Calculated properties

Formula & System & Theory & Remark & Lower limit of log10 of the uptake rate on Mo(110) over that on chlorinated cristobalite (400 °C) & Lower limit of log10 of the uptake rate on Mo(110) over that on chlorinated cristobalite (550 °C) & Upper limit of log10 of the uptake rate on Mo(110) over that on chlorinated cristobalite (400 °C) & Upper limit of log10 of the uptake rate on Mo(110) over that on chlorinated cristobalite (550 °C) \\
\hline
bare Mo(110) versus α-cristobalite SiO2(101) with 4.9 Cl per nm² & initial uptake of MoCl5 with no inhibitor, precursor gas at 10 Pa & transition-state theory on r2SCAN+rVV10 (no better than guessing on published processes) & this method missed its lab check on sticking probabilities; first steps on ideal surfaces, not a film's selectivity; the limits are for a further step that takes 1 s or no time; this approach missed its lab check on selectivity; uptake on Mo(110) may be too high & 13.5 & 11.9 & 14.7 & 15.0 \\